Computed values

With r2SCAN+rVV10, we obtain for a surface Si atom (bonded to 4 Ni and Si, and to O of the adsorbate; level with the adsorbate-free surface's top heavy atom) beside intact adsorbed SiMe3(OH) on clean NiSi(010) slab (Miller indices referred to the Pnma cell with b shortest) (θ = 0.89 nm⁻²) (remark: the thin slab distorts; the surface is metastable, as it has a lower form) a shortest Si–Ni bond of 2.24 Å, a maximum bond distance r_max(Si–Ni) of 2.40 Å, a Si-Si bond distance of 2.45 Å and a silicon–oxygen bond distance to the adsorbate of 1.81 Å.